First-principles data

[hybrid DFT (HSE06)] tetragonal OsMnAcGe₂ (I4̄m2, no. 119): computed band gap = 0.00 eV
[hybrid DFT (HSE06)] Tl3Bi3NpSe8 (R-3m): computed band gap = 0.92 eV